Computed values

Formula, Space group, Functional, Result
Ba2Mn3RuAs4, "C2/m, #12", r2SCAN, ρ_calc 6.18 g/cm³; energy relative to the most stable decomposition products 96 meV atom⁻¹; cohesive energy per atom 4.00 eV per atom; electronic density of states at the Fermi level N(E_F) 0.24 per eV per atom
VMnBe4, "P-3m1, #164", r2SCAN, ρ_calc 4.09 g/cm³; cohesive energy per atom 4.14 eV per atom; electronic density of states at the Fermi level N(E_F) 0.03 per eV per atom